{"compound": "ScZrPd4Ga2", "space_group": "P-6m2", "system": "neutral Sc-on-Zr antisite, 32-atom cell", "method": "DFT-r2SCAN", "density of states within about 0.4 eV of the Fermi energy [states/eV per atom]": 0.542}